| Formula | Symmetry | Theory | Calculated widest gap near the Fermi level [eV] | Calculated gap between filled and empty levels [eV] | measured |
|---|---|---|---|---|---|
| W2SSe3 | P3m1, trigonal | HSE06@PBE | 1.277 | 1.277 | - |
| β-magnesium silicide | - | HSE06 | 0.619 | 0.619 | band gap = 0.77 eV (antifluorite, 0 K) |